Simulation summary

Compound; System; Method; Remark; Initial-state O 1s binding-energy shift (relative to its element's mean in the defect-free film) [eV]; Initial-state O 1s binding-energy shift (relative to the same atom without the defect) [eV]
low-density amorphous InGaZnO4 (4.75 g/cm³); "O atom (bonded to 3 Ga; 3.35 Å from the defect) at an O vacancy (charge +2; the missing O was bonded to 1 In, 1 Ga and 1 Zn; nearest metals In at 2.3 Å, Zn at 2.4 Å, Ga at 2.7 Å, Zn at 2.9 Å and Zn at 3.5 Å)"; DFT-r2SCAN; "not checked against measurements; a learned potential made the glass; includes a lasting rearrangement of the glass; without the cell's charged background, about 0.2 eV higher per unit of positive charge; with the core hole its sign may differ"; 0.37; -0.14